amorphous In-Zn oxide (In:Zn = 1:3), O atom (bonded to 4 Zn; 2.99 Å from the defect) at interstitial H (charge -1; as a hydroxyl; nearest metals Zn at 2.4 Å, In at 2.5 Å, Zn at 2.6 Å, In at 2.6 Å and Zn at 2.8 Å) by HSE06 on r²SCAN geometries (remark: such values missed their lab check; a learned potential made the glass; metals trap two of the electrons, and in HSE06 such forms are almost never as stable as charge +1; includes a lasting rearrangement of the glass) => NQCC C_Q for ¹⁷O 2.52 MHz
gas-phase reaction SnMe(OMe)3 → SnMe(OMe)2 + OMe by ωB97M(2)//PBE0-D3(BJ) (remark: not checked against measurements) => bond dissociation energy at 298 K (as an enthalpy) 329.8 kJ/mol
amorphous 2:2:1 indium-gallium-zinc oxide, O atom (bonded to 1 In and 2 Ga; 3.98 Å from the defect) at interstitial H (charge -1; as a hydroxyl; nearest metals Zn at 2.5 Å, Ga at 2.5 Å, In at 2.8 Å, Zn at 2.8 Å and In at 3.0 Å) by DFT-r2SCAN (remark: such values missed their lab check; a learned potential made the glass; metals trap two of the electrons, and in HSE06 such forms are almost never as stable as charge +1) => NQCC C_Q for ¹⁷O 4.73 MHz, EFG asymmetry parameter η 0.57
free-standing ZrO2 slab (parent phase: tetragonal P42/nmc, orientation: (001), cation layers: 6), reference cell for hkl: 3.6 × 3.6 × 5.2 Å, adsorbate loading per face: 2 HCl per 26 Å² by HSE06 on r²SCAN+rVV10 geometries (remark: this method missed its lab check; sensitive to the arrangement of H; the k-mesh can miss a band edge) => ionization energy from the bulk VBM averaged over both surfaces 9.99 eV
Si dangling bond (backed by two Ge and one Si) with B in place of the Si near the interface of HfO2/SiO2 on Si0.75Ge0.25(001) strained to Si, 0.6-Å depth in Si0.75Ge0.25 relative to interface 4, where the lower (001) face of Si0.75Ge0.25 meets SiO2 by DFT-HSE06 (remark: one site in one model; this method missed its lab check) => isotropic part of the 11B hyperfine tensor at the atom with the largest spin, charge state -1 67.2 MHz
a-SiO2 (4.1 Si-CH3/nm²), etch step (*O)3Si(CH3) + HF(g) + NH3(g) → (*O)3SiF + CH4(g) + NH3(g) (HF replacing CH3, with NH3 as the proton's relay), at the silicon atom originally bound to oxygen at 1.61, 1.64 and 1.66 Å and to carbon at 1.84 Å, with the 1.84 Å bond being cleaved, 1.45 nm² slab model by r²SCAN+rVV10 (remark: one patch of a glass that a learned potential made; one site of one small amorphous model) => highest occupied level of the slab relative to the vacuum level before reaction -7.25 eV, slab LUMO energy vs. vacuum before the reaction step -1.11 eV
β-Si3N4, Sb_Si, total magnetic moment 0 μB for q = -1 and 1 μB for q = -2 by HSE06 + one-dimensional multiphonon theory (remark: it has rearranged away from the named sites; such values missed their lab check badly, and real capture can be far faster) => electron capture cross-section σn at room temperature via direct multiphonon emission, defect charge q = -1 before capture 4.8e-21 cm², electron capture cross-section σn at 150 K via direct multiphonon emission, defect charge q = -1 before capture 7.7e-22 cm², electron capture cross-section σn at 450 K via direct multiphonon emission, defect charge q = -1 before capture 1.1e-20 cm², direct multiphonon electron capture coefficient at room temperature for the defect in charge state -1 6.7e-14 cm³/s, thermal activation energy of σn near 300 K, electron capture at q = -1 0.06 eV
amorphous In-Ga-Zn oxide (In:Ga:Zn = 2:3:1), Ga atom (bonded to 5 O; 3.55 Å from the defect) at an O vacancy holding one H (charge +1; as H on metal; the missing O was bonded to 1 In and 2 Ga; nearest metals Ga at 1.7 Å, In at 2.0 Å, Ga at 2.8 Å, Ga at 2.9 Å and Ga at 3.3 Å) by DFT-r2SCAN (remark: such values missed their lab check; a learned potential made the glass) => C_Q(⁷¹Ga) -11.7 MHz, EFG asymmetry parameter η 0.63
monoclinic HfO2 in P21/c, Ru on Hf's site, charge +2, spin 1, about C1 symmetry, nucleus: Ru with 7 O at 1.85 to 2.13 Å, part of the defect and with the most spin by DD-PBE0 on HSE06 geometries (remark: not checked against measurements) => ¹⁰¹Ru NQCC (eQV_zz/h) 104 MHz
reaction AlH3(N(CH3)3)* → AlH3* + N(CH3)3* on Al/Ni-terminated NiAl(110) precovered with 8.5 CO per nm², slab cell with a surface area of 0.94 nm² by RPBE//rev-vdW-DF2 (remark: only an estimate, as no saddle converged; the reactant is unbound in this method, so this means little) => activation barrier relative to the adsorbed reactant 0.59 eV
splitting of surface-bound HI into surface-bound H and I atoms on (10-11)-oriented, Si-terminated hexagonal MoSi2 by harmonic transition-state theory on r²SCAN+rVV10//rev-vdW-DF2 (remark: the same calculation in rev-vdW-DF2 missed its lab check on barriers; the surface itself rearranges) => log10 kb (s⁻¹ per site, unit coverages) at 300 °C -3.8
gaseous SrF2, name: strontium difluoride by ωB97M-V//ωB97X-D3(BJ) (remark: not checked against measurements) => vertical ionisation energy (VIE) 11.42 eV, adiabatic ionization energy 10.38 eV, electron affinity at the fixed neutral geometry 0.54 eV, electron affinity (adiabatic) 0.61 eV, vertical detachment energy (VDE) of the anion 0.74 eV